adsorbed Al(CH3)3 on Al-terminated RuAl(100); detailed balance with unit sticking on rev-vdW-DF2 (remark: this method missed its lab check on binding energies); log10(k_des/s⁻¹) at 200 °C: 3.7; log10(k_des/s⁻¹) at 300 °C: 6.3; log10(k_des/s⁻¹) at 400 °C: 8.1
adsorbed CH3NCH2 on Al-terminated Al3Ta(110); detailed balance with unit sticking on r2SCAN+rVV10//rev-vdW-DF2 (remark: the same calculation in rev-vdW-DF2 missed its lab check on binding energies); log10(k_des/s⁻¹) at 200 °C: 1.0; log10(k_des/s⁻¹) at 300 °C: 4.0; log10(k_des/s⁻¹) at 400 °C: 6.0
CHCCHCHCHO(ads) on Mo(110); detailed balance with unit sticking on RPBE//rev-vdW-DF2 (remark: the same calculation in rev-vdW-DF2 missed its lab check on binding energies); log10(k_des/s⁻¹) at 200 °C: -26.3; log10(k_des/s⁻¹) at 300 °C: -18.1; log10(k_des/s⁻¹) at 400 °C: -12.4
SiCl2I2 adsorbed on Si-terminated NbSi2(10-12); detailed balance with unit sticking on optB88-vdW//rev-vdW-DF2 (remark: the same calculation in rev-vdW-DF2 missed its lab check on binding energies); log10(k_des/s⁻¹) at 200 °C: 9.9; log10(k_des/s⁻¹) at 300 °C: 11.1; log10(k_des/s⁻¹) at 400 °C: 11.9